{"compound": "cubic Y2O3", "system": "K_Y defect, substitutional 8a site bonded to 6 O, mean bond length at the site 2.28 Å, chemical-potential limit that minimises the formation energy, μ_K − μ_K(elemental) = -1.83 eV, μ_Y − μ_Y(elemental) = -8.04 eV", "method": "r2SCAN with HSE06 band edges", "remark": "not checked against measurements", "formation energy with Fermi level at valence band top (charge -2) [eV]": 6.39, "formation energy with Fermi level in mid gap [eV]": 0.74}
{"compound": "GaP", "system": "W_Ga defect, lowest formation energy configuration for each q", "method": "DD-r2SCAN", "remark": "not checked against measurements", "transition level above valence band (0/-1) [eV]": 1.54, "pressure coefficient of the transition level's height above the valence band (0/-1) [meV/GPa]": -7, "pressure coefficient of the transition level's depth below the conduction band (0/-1) [meV/GPa]": -11}
{"compound": "amorphous SiO2 with 4.1 OH per nm²", "system": "bis(tert-butylimido)bis(dimethylamido)molybdenum adsorbed on a full inhibitor layer of butylphosphonic acid (bound by BuPO3H2 + OH* → PC4H10O3* + H2O; 3.4 per nm²), 1.45 nm² cell", "method": "transition-state theory on HSE06-D3(BJ)//r2SCAN+rVV10", "remark": "not checked against measurements; one patch of a glass that a learned potential made; the slab has a lower form; with estimated vibrations", "Arrhenius activation energy of molecular desorption (250 °C) [eV]": 0.88, "log10 of the rate constant of molecular desorption in s⁻¹ (150 °C)": 9.2, "log10 of the rate constant of molecular desorption in s⁻¹ (250 °C)": 11.3, "log10 of the rate constant of molecular desorption in s⁻¹ (350 °C)": 12.6}
{"compound": "Ca-doped tetragonal (P42/nmc) HfO2 with Ca on 6.25% of cation sites and compensating vacancies on 3.12% of O sites", "system": "epitaxially strained to the (001) plane of the polar phase at 0% biaxial strain, in its own lowest-energy orientation, single Hf30Ca2O62 SQS", "method": "LDA", "remark": "the same calculation in r2SCAN+rVV10 missed its lab check; the tetragonal cell is distorted, and is tetragonal only on average", "mean static permittivity (at fixed strain)": 25.8, "static permittivity normal to the film (at fixed strain, with its fourfold axis in the film's plane)": 27.0, "lowest principal static permittivity (at fixed strain)": 22.8, "middle principal static permittivity (at fixed strain)": 26.7, "highest principal static permittivity (at fixed strain)": 28.0}
{"compound": "tetragonal Ta2OsB2", "space_group": "P4/mnc", "system": "r2SCAN-relaxed structure", "method": "LAK + Boltzmann transport with a constant mean free path", "remark": "not checked against measurements", "transverse orbital magnetoresistance Δρ/ρ (averaged over three axes, with field times mean free path at 100 T nm) [%]": 4.2, "transverse orbital magnetoresistance Δρ/ρ (averaged over three axes, with field times mean free path at 1000 T nm) [%]": 86, "longitudinal orbital magnetoresistance Δρ/ρ (averaged over three axes, with field times mean free path at 100 T nm) [%]": 2.3, "longitudinal orbital magnetoresistance Δρ/ρ (averaged over three axes, with field times mean free path at 1000 T nm) [%]": 35}
{"compound": "4H-SiC", "system": "Cd_Si defect, at a hexagonal (h) Si lattice site, total spin moment 3 μB in the +1 charge state and 2 μB in the 0 charge state", "method": "DD-r2SCAN", "remark": "such values missed their lab check", "relaxation energy (charge +1, from the geometry of charge 0) [eV]": 0.27, "Huang Rhys factor (charge +1, from the geometry of charge 0)": 4.5, "effective phonon energy (charge +1, along the +1/0 configuration coordinate) [meV]": 49, "relaxation energy (charge 0, from the geometry of charge +1) [eV]": 0.30, "Huang Rhys factor (charge 0, from the geometry of charge +1)": 4.7, "effective phonon energy (charge 0, along the +1/0 configuration coordinate) [meV]": 53}
{"compound": "vacancy-compensated Sr-doped HfO2 (monoclinic, P21/c) with 3.12% Sr on cation sites and 1.56% vacancies on O sites", "system": "relaxed lattice parameters and positions (zero stress), one Hf31SrO63 SQS, no configurational averaging", "method": "r2SCAN+rVV10", "remark": "not checked against measurements", "mean optical permittivity": 4.53}
{"compound": "α-Al2O3", "space_group": "R-3c", "system": "C_Al–V_O complex, C1 geometry, q = +1", "method": "PBEsol at r2SCAN's lattice", "mean distance from C to 2 O neighbours (for the defect's C) [Å]": 1.336}